First-principles data

formula & symmetry & system & theory & density of states within about 0.2 eV of the Fermi energy [states/eV per atom] \\
\hline
CuNi2AuIn2 & Cmmm & on the lattice of PdNi2AuIn2 & LDA & 0.596 \\